Computed values

A pair made of a Ge-for-Ga substitution and a Ga vacancy in GaN (charge 0, spin 1, about C1 symmetry, nucleus: N with 3 Ga at 1.92 to 1.93 Å, with the most spin) was studied in PBEsol on HSE06 geometries, where its isotropic ¹⁴N hfcc equals 11.8 MHz, its ¹⁴N dipolar HFCC A_dip (A∥ = A_iso + 2A_dip) equals 14.8 MHz, its ¹⁴N nuclear quadrupole coupling constant equals 2.53 MHz and its N↑ − N↓ in the atom's Voronoi cell equals 0.657 electrons. Within scalar-relativistic MP2, a free pair of neutral ruthenium and bismuth atoms (most stable electronic state found, E = 0 for the dissociated atoms) (remark: not checked against measurements; lacks spin-orbit coupling, which matters here; far from CCSD(T), as second order isn't enough) is found to have a pair interaction energy at an interatomic distance of 2.2 Å of -3.046 eV. hexafluoroacetylacetone (enol) adsorbed on Si(111), with one H on each top Si atom (coverage 0.87 per nm², reacted: C5H3O2F6 (with H from the surface, on Si)) was studied in HSE06-D3//r2SCAN+rVV10 (remark: not checked against measurements; other products may be lower), where its adsorption energy with surface reaction, referenced to the gas-phase molecule (exothermic negative) equals -1.69 eV. Within transition-state theory on rev-vdW-DF2//r2SCAN+rVV10, the reaction MoO2Cl2 → MoO2Cl* + Cl* at a full inhibitor layer of butanal (bound by butanal → C4H7O* + ½ H2; 4.0 per nm²), less one molecule per cell, on W(110) (clean surface) (A = 1.48 nm², P = 10 Pa) (remark: not checked against measurements; an unconfirmed saddle; the product can fall back, so it assumes a further step that takes 1 s; with estimated vibrations) is found to have a lg(r_net / s⁻¹) per site, competing pathways excluded, T = 250 °C of -0.6, a lg(r_net / s⁻¹) per site, competing pathways excluded, T = 400 °C of -0.5 and a lg(r_net / s⁻¹) per site, competing pathways excluded, T = 550 °C of -0.4. (ethylcyclopentadienyl)(pyrrolyl)ruthenium adsorbed on model SiOCH: methylated a-SiO2, 2.8 Si-CH3 nm⁻², 1.4 OH nm⁻² (lateral cell area: 1.45 nm²) was studied in transition-state theory on HSE06-D3(BJ)//r2SCAN+rVV10 (remark: not checked against measurements; one patch of a glass that a learned potential made; the slab may have a lower form), where its kB T² d ln k_des/dT for molecular desorption at 250 °C equals 1.10 eV, its lg(k_des/s⁻¹), molecular desorption, T = 150 °C equals 5.3, its lg(k_des/s⁻¹), molecular desorption, T = 250 °C equals 7.8, its lg(k_des/s⁻¹), molecular desorption, T = 350 °C equals 9.5 and its lg(k_des/s⁻¹), molecular desorption, T = 450 °C equals 10.7. Within B2GP-PLYP-D3(BJ)//ωB97X-D3(BJ), the VOCl⁺ + Cl + 2e⁻ channel in electron ionization of gaseous VOCl2 (remark: not checked against measurements) is found to have a 0 K thermochemical threshold energy of 12.82 eV. Within r2SCAN, tetragonal HfO2:Sn (P42/nmc, Sn at 3.12% of cations) (zero external stress, random alloy modelled by one Hf31SnO64 SQS) (remark: the same calculation in r2SCAN+rVV10 missed its lab check; the tetragonal cell has distorted in this method) is found to have a relative energy with respect to the ferroelectric Pca2_1 phase of 78.0 meV per formula unit. an N dangling bond (backed by three Ga) near the interface of Al2O3 on Al0.25Ga0.75N(0001) (1.0 Å into the Al0.25Ga0.75N from interface 2, the N face, (000-1), of Al0.25Ga0.75N against Al2O3, total charge 0, reaction: N• + H2 → N-H + H) was studied in r2SCAN+rVV10 (remark: one path at one site in one model; a doubtful saddle; no saddle lies above both ends; the start was held apart, and is no minimum; not checked against measurements), where its forward activation energy equals 0.00 eV.